Simulation summary

Formula, Space group, Case, Method, Remark, Result
neutral Cr atom interacting with a neutral Mn atom in vacuum, -, lowest-energy spin-unrestricted solution found, scalar-relativistic r²SCAN, "spin-contaminated, so the true ground state's may differ", Nα − Nβ at R = 2.2 Å 1
amorphous InZnO_x (In/Zn = 1/5), -, "O atom (bonded to 1 In and 3 Zn; 2.58 Å from the defect) at interstitial H (charge -1; as H on metal; nearest metals Zn at 1.6 Å, Zn at 1.7 Å, Zn at 2.4 Å, Zn at 2.6 Å and Zn at 3.1 Å)", HSE06 on r²SCAN geometries, such values missed their lab check; a learned potential made the glass; usually not the lowest form at this charge, ¹⁷O quadrupole coupling C_Q (eQV_zz/h) 5.09 MHz
antipolar orthorhombic Pbca HfO2 with an ytterbium cation fraction of 12.5% and a compensating oxygen-vacancy concentration of 3.12% of O sites, -, "zero pressure, one Hf28Yb4O62 SQS", DFT (r2SCAN), not checked against measurements, "smallest pseudocubic lattice constant 5.046 angstrom; second-longest pseudocubic lattice parameter 5.114 angstrom; max(apc, bpc, cpc) 5.246 angstrom"
gallium(III) arsenide, -, "nitrogen-vacancy pair (N_As–v_Ga), charge -3, atom: As with 3 Ga at 2.41 to 2.42 Å, 2.2 Å from the defect", DFT (r2SCAN), -, ground-state q_Bader(As) -0.52 e; Bader charge difference Δq of As (defective minus pristine crystal) 0.15 e
pristine anatase TiO2(101), -, "ordered monolayer of the sulfonic acid C4H10O3S (R-SO3H → RSO3* + H*, R = butyl, H* on a surface anion)", rev-vdW-DF2, "not checked against measurements; a small difference, which magnifies errors", differential reaction energy per molecule from 2.58 to 3.45 molecules/nm² (negative = favorable) -2.0 eV; differential reaction energy per molecule from 3.45 to 5.17 molecules/nm² (negative = favorable) -1.0 eV
amorphous Al2O3 with 7.2 OH/nm², -, "reaction [C2H5O]* + MoOCl4 → Cl* + [C2H5O]MoOCl3 at a full inhibitor layer of ethanol (bound by EtOH + OH* → C2H5O* + H2O; 5.4 per nm²), less one molecule per cell,, at a gas pressure of 10 Pa, in a 1.11 nm² simulation cell", transition-state theory on HSE06-D3(BJ)//r²SCAN+rVV10, not checked against measurements; an unconfirmed saddle; in the adsorbed product the ligand only bridges to the surface; one patch of a glass that a learned potential made; the slab has a lower form; with estimated vibrations, log10(k_rev/s⁻¹) at 400 °C 10.6
CH3/Si(111) at 1 ML coverage (one CH3 on every topmost Si), -, "etch step (*Si)3Si(CH3) + H2O(g) + H2O(g) → (*Si)3Si(OH) + CH4(g) + H2O(g) (H2O replacing CH3, with a second H2O as the proton's relay), 1.15 nm² surface cell", RPBE//r²SCAN+rVV10, r2SCAN+rVV10 missed its lab check on barriers, ΔE‡ relative to the adsorbed reactants 4.06 eV; barrier height relative to the separated reactants 3.97 eV; reverse barrier from the adsorbed products 4.97 eV
elementary step RhF6* + Al* → RhF5* + AlF* on Rh(111), -, -, harmonic transition-state theory on RPBE//rev-vdW-DF2, "the barrier may be too low, as DFT didn't follow the whole path; a lower minimum lies just before the saddle", "common logarithm of the rate constant of the forward reaction in s⁻¹ per site, at 200 °C and unit coverages 8.5; common logarithm of the rate constant of the forward reaction in s⁻¹ per site, at 300 °C and unit coverages 9.3; common logarithm of the rate constant of the forward reaction in s⁻¹ per site, at 400 °C and unit coverages 9.8"
fragmentation of adsorbed SiH2OCH3 into CH3O and SiH2 adspecies on Si-terminated NbSi2(10-12), -, -, harmonic transition-state theory on optB88-vdW//rev-vdW-DF2, the same calculation in rev-vdW-DF2 missed its lab check on barriers; the surface itself rearranges, log10 of the forward rate constant in s⁻¹ at 200 °C 10.9; log10 of the forward rate constant in s⁻¹ at 300 °C 11.3; log10 of the forward rate constant in s⁻¹ at 400 °C 11.6
amorphous InZnO_x (In/Zn = 1/3), -, "Zn atom (bonded to 4 O at 1.93 to 2.03 Å), quenched sample no. 3, free of defects", HSE06 on r²SCAN geometries, such values missed their lab check; a learned potential made the glass, QCC C_Q for Zn-67 16.1 MHz
InGaZnO4 in the amorphous phase, -, "O atom (neighbours Ga at 1.86 Å (which has 5 O), Zn at 1.97 Å (4 O), Zn at 2.14 Å (5 O), In at 2.20 Å (5 O)), quenched structure 6, no defects, broadening of 1 eV, energy axis shifted so the ZnO peak matches experiment", LAK with a full core hole on r²SCAN geometries, not checked against measurements; a learned potential made the glass, peak absorption cross section at the oxygen K edge (1st peak out of 3) 1.01 Mb; O K-edge absorption cross section at the 2nd of 3 peaks 0.98 Mb; oxygen K-edge X-ray absorption cross section at peak 3 of 3 0.63 Mb
an intermediate of the gas-phase ligand exchange MoO2Cl2 + BH3 → MoH(O)2Cl + BH2Cl, -, "singlet, whose only reacting bonds are the old Mo-Cl and the new Mo-H, off the path", PBE0-D3(BJ)//ωB97X-D3(BJ), not checked against measurements, enthalpy at 298 K with respect to the infinitely separated reactants -81.8 kJ mol⁻¹
gaseous Se(vinyl)2, -, name: divinylselenium, ωB97M-V//ωB97X-D3(BJ), -, proportion of Se 4p character in the vertically ionised molecular orbital 68 %; proportion of C 2p character in the vertically ionised molecular orbital 30 %; hole-orbital RMS radius (vertical ionisation) 1.9 angstrom
zinc-blende BP, F-43m, "Ge on P's site, charge -1, no free-carrier scattering, 1e20 defects/cm³", PBEsol (partly with r²SCAN force constants) + T-matrix and Boltzmann transport, the same calculation in r2SCAN missed its lab check on dopants that give free carriers, "kL (T = 300 K, boundary scattering length 20 nm) 27.0 W/(m K); kL (T = 300 K, boundary scattering length 100 nm) 60.6 W/(m K); kL (T = 300 K, boundary scattering length 1000 nm) 108 W/(m K)"
magnesium aluminum oxide spinel, -, magnesium-site rhenium (Re_Mg), DD-RSH-CAM, this charge state isn't settled, nearest-neighbor Re-O distance (charge state +2) 1.88 angstrom; off-centre displacement of the Re atom at charge +2 0.03 angstrom; nearest-neighbor Re-O distance (charge state +1) 1.99 angstrom; off-centre displacement of the Re atom at charge +1 0.04 angstrom; nearest-neighbor Re-O distance (charge state 0) 2.09 angstrom; off-centre displacement of the Re atom at charge 0 0.01 angstrom
gaseous Ba(acac)2, -, acac: acetylacetonato, PBE0-D3(BJ), -, interatomic distance between the central barium atom and the oxygen atom of the ligand 2.534 angstrom; IAO net atomic charge on the central barium atom 1.89 e; QTAIM atomic charge q(Ba) at the central atom 1.71 e